First-principles data

According to PBEsol ΔSCF on r²SCAN geometries, the (H<sub>i</sub>–H<sub>i</sub>) defect complex in zinc-blende InP [F-43m] (charge 0, atom: In with 4 P at 2.54 to 2.59 Å, 2.4 Å from the defect) (remark: such values missed their lab check, which had only other elements; one k-point can split like atoms by about 0.3 eV) has an In 3d BE shift vs. pristine crystal of 0.00 eV. According to r²SCAN+rVV10, the etch step F2(g) → F (on a further Si) + F (on the site's own Si and its neighbour Si), with the surface's Si-Si parted (the first reaction of F2 near the Si-H end group's bond of (*Si)2(*SiH)SiH) on Si(100)-(2×1), with one H on each dimer atom (1.18 nm² cell) (remark: not checked against measurements) has a reaction energy from the separated reactants to the product of -5.95 eV. At the r²SCAN level, an O atom (bonded to 3 In and 1 Ga; 3.85 Å from the defect) at interstitial H (charge -1; as a hydroxyl; nearest metals Zn at 2.5 Å, Zn at 2.5 Å, In at 2.6 Å, In at 2.9 Å and In at 3.0 Å) in a-InGaZnO (In:Ga:Zn = 4:2:3) (remark: such values missed their lab check; a learned potential made the glass; it may ionize in a larger cell; metals trap two of the electrons, and in HSE06 such forms are almost never as stable as charge +1) shows a ¹⁷O quadrupole coupling C_Q (eQV_zz/h) of 2.83 MHz and a η<sub>Q</sub> of 0.85. At the r²SCAN ΔSCF on r²SCAN+rVV10 geometries level, a C atom (bonded to H, 2 C and Ru; one of 5 alike) of intact adsorbed RuCpEt(CO)2 on bare Mo(110) (coverage 0.89 per nm²) (remark: not checked against measurements) shows a core-level C 1s binding-energy shift (relative to C bonded to H, 2 C and Ru in gaseous RuCpEt(CO)2, after adding the adsorbate-free surface's work function) of -1.40 eV, an initial-state part of the C 1s shift (relative to C bonded to H, 2 C and Ru in gaseous RuCpEt(CO)2, after adding the adsorbate-free surface's work function) of 0.76 eV and a final-state (screening) part of the C 1s shift (relative to C bonded to H, 2 C and Ru in gaseous RuCpEt(CO)2, after adding the adsorbate-free surface's work function) of -2.16 eV. At the GGA-PBEsol level, TiO<sub>2</sub> (anatase, 8 f.u. cell, 6 Hf in place of Ti) (one quasi-random realization, no residual stress) (remark: the same calculation in r2SCAN+rVV10 missed its lab check; these methods wrongly put other TiO2 phases below rutile) shows a ΔE<sub>tot</sub> w.r.t. the rutile-type phase of -53.8 meV per formula unit. According to r²SCAN+rVV10, the reaction O-H* + MoO2Cl2 → O-MoO2Cl* + HCl on amorphous TiO2 with 4.1 OH per nm² (1.46 nm² cell) (remark: one patch of a glass that a learned potential made) has a product-state length of the newly formed Mo–O bond of 2.06 Å. According to r²SCAN-D4//PBE0-D3(BJ), the gas-phase reaction Ta(SiCl3)Cl4 → TaCl4 + SiCl3 (remark: not checked against measurements) has a bond dissociation enthalpy, ΔH_298 of 177.0 kJ mol⁻¹. According to r²SCAN, Pt<sub>3</sub>Sb<sub>2</sub> [Ibam] (at the r2SCAN equilibrium geometry, lattice constants ordered c < a < b) has a ⟨v<sub>F</sub>⟩ of 7.36 ×10⁵ m/s. At the transition-state theory with Eckart tunneling on ωB97M-V//ωB97X-D3(BJ) level, the gas-phase conversion of HfI<sub>4</sub> to Hf(CH<sub>3</sub>O)I<sub>3</sub> via protonolysis by CH<sub>3</sub>OH with release of HI (remark: this method missed its lab check on rates) shows a log₁₀ reaction probability per collision (100 °C, high-pressure limit) of -4.8, a log₁₀ reaction probability per collision (200 °C, high-pressure limit) of -4.7, a log₁₀ reaction probability per collision (300 °C, high-pressure limit) of -4.7 and a log₁₀ reaction probability per collision (400 °C, high-pressure limit) of -4.6. According to GGA-PBEsol, polar orthorhombic (Pca21) Hf0.5Zr0.5O2 with Y on 6.25% of the cation sites, Ga on 6.25% of the cation sites and compensating vacancies on 3.12% of the O sites (stress-free, one quasi-random Hf14Zr14Y2Ga2O62 cell) (remark: not checked against measurements) has a unit-cell edge length a of 5.244 Å, a b-axis lattice parameter of 5.039 Å and a cell parameter c of 5.088 Å. At the transition-state theory on PBE0-D3(BJ) with Lindemann falloff level, the gas-phase reaction Sc(N(CH3)2)3 → ScH(N(CH3)2)2 + CH3NCH2 (remark: the same calculation in ωB97M-V missed its lab check on main-group rates; the saddle lies below the separated products) shows an upper-limit log10 k (k in s⁻¹) at 300 °C with 100 Pa of N<sub>2</sub> as bath gas of 0.7. At the ωB97M-V//ωB97X-D3(BJ) level, the gas-phase dissociation Ir(EtCp)⁻ → Ir⁻ + EtCp (remark: not checked against measurements) shows an energy of dissociation at 0 K of 2.58 eV.